At the DFT-LDA level, cubic cerium (Fm-3m) (C2/m before relaxation) shows an electronic density of states near the Fermi level (within about 0.4 eV) of 2.619 states/eV per atom and an energy relative to fcc of 4.23 meV atom⁻¹.
At the GGA-PBEsol level, rhombohedral Ga4Fe6Li (R-3m) (-4.5% (0001) biaxial strain) shows an electronic density of states near the Fermi level (within about 0.4 eV) of 0.578 states/eV per atom, a spin polarisation near the Fermi level of -16.77 %, a max. atomic spin moment ms of 1.871 μ_B and a mean in-plane stress σ∥ (positive = tensile) of -22.45 GPa.
At the GGA-PBEsol level, Hf2NbTi3C6 (C2/m) shows an electronic density of states near the Fermi level (within about 0.4 eV) of 0.214 states/eV per atom.
According to GGA-PBEsol, cubic AlMo4Se8 (F-43m) (input structure: Imm2) (remark: doubtful: the cell's symmetry or starting geometry may have kept it from a lower structure) has an electronic density of states near the Fermi level (within about 0.4 eV) of 0.378 states/eV per atom, a spin polarisation near the Fermi level of -23.27 % and a max. atomic spin moment ms of 0.238 μ_B.
At the r2SCAN+D3(BJ) level, hexagonal Mo3TiS8 (P-6m2) (-3% (0001) biaxial strain) (remark: doubtful: the average over energy may be far from the value at the Fermi level itself, and can even change the other way) shows an electronic density of states near the Fermi level (within about 0.4 eV) of 0.114 states/eV per atom.
According to LDA (VWN), trigonal MnCr2Sb3 (P-3m1) (+1% (0001) biaxial strain) has an electronic density of states near the Fermi level (within about 0.4 eV) of 0.737 states/eV per atom, a spin polarisation near the Fermi level of 3.99 % and a max. atomic spin moment ms of 2.724 μ_B.
At the GGA-PBEsol level, LuRe6Sn6 (P6/mmm) shows an electronic density of states near the Fermi level (within about 0.4 eV) of 0.804 states/eV per atom.
According to AM05, Cu2NiO3 (P42/mmc) (+2.4% uniaxial strain along [110]) has an electronic density of states near the Fermi level (within about 0.4 eV) of 0.630 states/eV per atom.
At the GGA-PBEsol level, AlW3 (R-3m) shows an electronic density of states near the Fermi level (within about 0.4 eV) of 0.551 states/eV per atom.
According to r²SCAN, tetragonal Cu8Sb3As (P4mm) has an electronic density of states near the Fermi level (within about 0.4 eV) of 0.284 states/eV per atom.
At the DFT-LDA level, GdFeO3-type bismuth nickelate (+1% (001) biaxial strain) shows an electronic density of states near the Fermi level (within about 0.4 eV) of 0.475 states/eV per atom, an E_strain of 1.346 meV atom⁻¹ and a mean in-plane stress σ∥ (positive = tensile) of 2.111 GPa.
According to WC, tetragonal VHfN2 (P4/mmm) (spin-paired calculation) has an electronic density of states near the Fermi level (within about 0.4 eV) of 0.719 states/eV per atom.
According to GGA-PBEsol, cubic In7Pt3 (Im-3m) (remark: doubtful) has an electronic density of states near the Fermi level (within about 0.4 eV) of 0.267 states/eV per atom.
At the GGA-PBEsol level, orthorhombic Sn2Nb (Fddd) (uniaxial strain ε = -1.2% along [001]) shows an electronic density of states near the Fermi level (within about 0.4 eV) of 0.519 states/eV per atom, an E_strain of 1.643 meV atom⁻¹ and a uniaxial stress σ (positive in tension) of -1.959 GPa.
According to r²SCAN, trigonal TaSiC2 (P3m1) has an electronic density of states near the Fermi level (within about 0.4 eV) of 0.277 states/eV per atom.
At the DFT-LDA level, TaReSe4 (P-3m1) (at 6 GPa) shows an electronic density of states near the Fermi level (within about 0.4 eV) of 0.730 states/eV per atom.
At the GGA-PBE level, orthorhombic Ru2Y2GeSi (Pmn2_1) shows an electronic density of states near the Fermi level (within about 0.4 eV) of 0.680 states/eV per atom.
At the DFT-LDA level, hexagonal InB5N6 (P-6m2) (remark: doubtful) shows an electronic density of states near the Fermi level (within about 0.4 eV) of 0.070 states/eV per atom.
At the PW91 level, hexagonal MoTaNb2P4 (P-6m2) shows an electronic density of states near the Fermi level (within about 0.4 eV) of 0.346 states/eV per atom.
At the GGA-PBE level, hexagonal Mo7WN8 (P-6m2) (under biaxial strain of +1.6% in the (0001) plane, other dimensions fixed) shows an electronic density of states near the Fermi level (within about 0.4 eV) of 0.431 states/eV per atom, an E_strain of 11.81 meV atom⁻¹ and a mean in-plane stress σ∥ (positive = tensile) of 11.96 GPa.
At the r²SCAN level, CrN (I4/mmm) (-3% biaxial strain in the (001) plane) shows an electronic density of states near the Fermi level (within about 0.4 eV) of 0.278 states/eV per atom and a max. atomic spin moment ms of 2.503 μ_B. As measured, unstrained CrN (phase not stated) has an ordered moment of 2.36 μB (for Cr, 4.2 K, low-temperature distorted phase, neutron diffraction).
According to vdW-DF-cx, Pb2Si6CGe7 (P3m1) (at 1 GPa) has an electronic density of states near the Fermi level (within about 0.4 eV) of 0.208 states/eV per atom.
At the GGA-PBE level, hexagonal Al3Hf3C5 (P6_3/mmc) (under biaxial strain of +2% in the (10-10) plane, other dimensions fixed) shows an electronic density of states near the Fermi level (within about 0.4 eV) of 0.086 states/eV per atom, an E_strain of 13.83 meV atom⁻¹ and a mean in-plane stress σ∥ (positive = tensile) of 8.901 GPa.
According to GGA-PBEsol, tetragonal Ru2PdSi3 (P4mm) has an electronic density of states near the Fermi level (within about 0.4 eV) of 0.503 states/eV per atom.